Simulation summary

[PBE0@PBE] gallium selenide, two-dimensional crystal: theoretical lowest direct band-gap energy E_dir = 3.811 eV
[PBE] orthorhombic MnTi₃ (No. 65): average DOS within approximately ±0.2 eV of the Fermi level = 1.487 states/eV per atom, average v_F = 2.238 10⁵ m/s